Computed values

LuSbO4 (space group P2_1/c) was studied in r²SCAN, where its net magnetic moment μ equals 0.00 μ_B/atom. Within DD-r2SCANH with spin-orbit coupling, aluminium monoselenide (space group P6_3/mmc) is found to have a computed band gap of 2.26 eV. Within r²SCAN, orthorhombic platinum monogermanide is found to have an Ep,mid/Ep,max of the three principal plasma energies of 0.88, a flat-surface absorptance averaged over the solar spectrum of 46 %, a daylight transmittance at a film thickness of 10 nm of 21 %, a localised surface plasmon Q factor (−ε1/ε2) for 633 nm light of 0.00, a reflectance at 633 nm of 48 % and a ΔR between polarizations at 633 nm of 5 points. Within r²SCAN, La3IrSn (space group Pnma) is found to have a volume per atom of 33.2 Å³/atom.